Simulation summary

r²SCAN+rVV10 gives a surface Cu atom (bonded to 9 Cu, and to C of the adsorbate; 0.1 Å above the adsorbate-free surface's top heavy atom; one of 3 alike) beside intact adsorbed CH3 on bare Cu(111) (coverage 1.14 per nm²) a minimum Cu–Cu bond length of 2.49 angstrom, a longest Cu–Cu bond length of 2.55 angstrom and an interatomic distance of the Cu-C bond (substrate to adsorbate) of 2.20 angstrom.